Simulation summary

1. an adatom of Ca on free-standing monolayer 2H-WSe2: r2SCAN+rVV10 (remark: such values missed their lab check) transition level above valence band (+2/+1) 0.12 eV, transition level below conduction band (+2/+1) 1.58 eV, transition level relative to the vacuum level (+2/+1) -5.23 eV, transition level above valence band (+1/0) 1.25 eV, transition level below conduction band (+1/0) 0.46 eV, transition level relative to the vacuum level (+1/0) -4.10 eV
2. O on C's site with added H near the interface of nitrided SiO2 on the polar faces of 4H-SiC, 3.3 Å deep on the 4H-SiC side of interface 1, nitrided SiO₂/Si-face 4H-SiC(0001): HSE06 (remark: one site in one model) net spin moment (charge state +2) 1 μB, largest Hirshfeld spin of one atom, on Si (charge state +2) 0.39 μB